With PBEsol + Boltzmann transport with electron-phonon scattering, we obtain for MoSi2-type ZnTi₂ in #139 (remark: the same calculation in r2SCAN missed its lab check on Hall coefficients for a constant mean free path) an ordinary RH (B ∥ a, B → 0, 295 K) of -1.27 ×10⁻¹⁰ m³/C, a weak-field ordinary Hall constant at 295 K for a c-axis field (positive if hole-like) of -0.529 ×10⁻¹⁰ m³/C, an ordinary ⟨RH⟩ (295 K, B → 0, orientation average) of -1.02 ×10⁻¹⁰ m³/C and a lattice-scattering-limited Hall mobility at 295 K based on averages over directions of 2.1 cm²/(V s). With DFT (PBEsol), we obtain for TiO₂ (rutile phase, 8-f.u. supercell, 1 Ti replaced with Hf) ((110)-oriented film, in-plane lattice parameters fixed to those of RuO₂, space group P1) (remark: not checked against measurements; for one orientation of the dopants) an E(strained) − E(stress-free) of 71.9 meV per formula unit, an avg. in-plane stress (tensile +, compressive −) of 0.8 GPa, an in-plane strain εa imposed through the basal lattice constant (tensile > 0) of -3.56 % and an in-plane lattice-mismatch strain via c (negative if compressive) of 3.94 %. With PBEsol + Boltzmann transport with a constant mean free path, we obtain for LaAu in Pnma (r2SCAN structure, axes b < c < a) (remark: not checked against measurements) a three-axis average of the transverse orbital MR at a field-mean free path product of 100 T nm of 4.8 %, a three-axis average of the transverse orbital MR at a field-mean free path product of 1000 T nm of 110 %, a longitudinal orbital magnetoresistance Δρ/ρ at Bℓ = 100 T nm, averaged over three axes of 2.0 % and a longitudinal orbital magnetoresistance Δρ/ρ at Bℓ = 1000 T nm, averaged over three axes of 29 %. Calculations on the surface step CHC(O)CHC(C)O* + O* → CC(O)CHC(C)O* + OH* on the (211) face of rhodium with r²SCAN+rVV10//rev-vdW-DF2 (remark: the same calculation in rev-vdW-DF2 missed its lab check; the slab's lower magnetic state isn't used) yield an E_act vs. separately adsorbed reactants of 1.25 eV. Calculations on wurtzite GaN with B on 4.17% of the cation sites ((0001) film at +3% biaxial strain, one quasi-random Ga46B2N48 cell) with DFT-LDA (remark: not checked against measurements) yield a √(C33^D/ρ) of 7.89 km/s. Calculations on GaN (P63mc) with Si on 2.08% of the Ga sites (9.2×10²⁰ cm⁻³) (periodic array of neutral dopants, at the undoped r2SCAN lattice, no spin-orbit coupling) with HSE06 on r²SCAN geometries (remark: this method missed its lab check) yield a theoretical Eg(charged) − Eg(neutral) for the undoped host with as many extra electrons in jellium of -0.102 eV, an absorption-edge upshift ΔE (undoped host + jellium, same electron concentration n) of 1.250 eV, a m*_opt (undoped host + jellium, same electron concentration) of 0.399 m_0 and a Drude plasma frequency of the pristine host with the same electron concentration and a uniform compensating background of 1.78 eV. With ωB97M-V//ωB97X-D3(BJ), we obtain for the gas-phase EI fragmentation MnOF + e⁻ → [MnO]⁺ + F + 2e⁻ (remark: not checked against measurements; spin-contaminated) a 0 K thermochemical threshold energy of 13.42 eV. Calculations on substitutional Cd on the Al site at the (111) intrinsic stacking fault in aluminum antimonide (AlSb) in #216 (defect charge of -1) with r²SCAN (VASP) (remark: not checked against measurements; uncertain by about 0.005 eV from the potential step across the fault) yield a dopant segregation energy at the site closest to the fault plane, taken from the side of the polar fault with the lower dopant energy, negative values meaning segregation is favored of -0.016 eV. With rev-vdW-DF2, we obtain for a single H atom adsorbed on suspended single-layer black phosphorus (remark: such values missed their lab check) a (+/0) donor level above the valence band of 0.22 eV, a donor ionization energy (+/0) of 0.56 eV, a vacuum-referenced (+1/0) charge transition level of -4.93 eV, an acceptor ionization energy (0/−) of 0.84 eV, a (0/−) acceptor level below the conduction band of -0.06 eV and a vacuum-referenced (0/-1) charge transition level of -4.31 eV. With HSE06-D3(BJ)//r²SCAN+rVV10, we obtain for the reaction N-H* + HfCl4 → N-HfCl3* + HCl on β-phase Si₃N₄(0001) covered by 6.0 OH and 6.0 NH per nm² (surface cell area 1.50 nm²) (remark: not checked against measurements; other bonds change too; the slab has a lower form) an E(adsorbed products) − E(separated reactants) of 0.01 eV, a reaction energy between isolated reactants and isolated products of 0.44 eV and a desorption energy of the gaseous by-product of 0.43 eV. With transition-state theory on r²SCAN+rVV10, we obtain for one H2O molecule in hydrogenated amorphous silicon-carbon alloy (a-SiC:H) with 42 at.% H (model composition Si₄₀C₄₄H₆₀) (diffusion bottleneck in a single cell, its center 1.56 Å from the closest atom of the guest-free glass, closest contact d(H···H) = 1.37 Å) (remark: not checked against measurements; the glass is a bond-switching model; uncertain by an order of magnitude or more; a real film may be far more permeable) a log10 permeability coefficient (mol m⁻¹ s⁻¹ Pa⁻¹) for that cell at 200 °C, dilute gas of -29.3 and a log10 permeability coefficient (mol m⁻¹ s⁻¹ Pa⁻¹) for that cell at 400 °C, dilute gas of -25.1. With hybrid DFT (HSE06), we obtain for Y_W–V_S complex in free-standing monolayer 2H-WS₂ (remark: not checked against measurements) an association energy for neutral defects (positive means attraction) of 0.69 eV. With RPBE//r²SCAN+rVV10, we obtain for the reaction Sc* + 3 F* + Si(CH3)3(OCH3)(g) → Sc vacancy + ScF2(OCH3)(g) + SiF(CH3)3(g) at a top Sc atom (originally bonded to 5 F) on ScF₃(100) slab at its fivefold-coordinated site (1.62 nm² supercell) (remark: r2SCAN+rVV10 missed its lab check on which materials etch; the vacancy's form may be peculiar to r2SCAN+rVV10) a ΔE_rxn per atom removed (overall reaction) of 4.54 eV. Calculations on the gas-phase dissociation PtMe3 → PtMe2 + CH3 with r²SCAN-D4//ωB97X-D3(BJ) (remark: not checked against measurements) yield a bond dissociation energy (BDE) at 0 K of 1.29 eV. Calculations on the surface step CH₂C* + O* → CHC* + OH* on the (101̄1) face of ruthenium with harmonic transition-state theory on RPBE//rev-vdW-DF2 yield a log10 of the forward rate coefficient in s⁻¹ per surface site at 200 °C, for unit coverages of the reactants of -0.3, a log10 of the forward rate coefficient in s⁻¹ per surface site at 300 °C, for unit coverages of the reactants of 2.1, a log10 of the forward rate coefficient in s⁻¹ per surface site at 400 °C, for unit coverages of the reactants of 3.7 and a log10 of the site-normalized backward rate constant in s⁻¹ at unit coverages, 300 °C of 5.0. Calculations on the band of the skeletal bend at Mo bonded to Cl, two O and Si (mixed with the Mo-Cl stretch of Cl bonded to Mo; one mode per cell) at the reacting site after the step Si-H* + MoO2Cl2 → Si-MoO2Cl* + HCl on 4H-SiC(0001) surface with each topmost Si atom terminated by one H (1.0 nm² surface cell) with rev-vdW-DF2 (remark: not checked against measurements; the product may have lower forms) yield an IR intensity per cell with the field normal to the surface of 3.2 km/mol.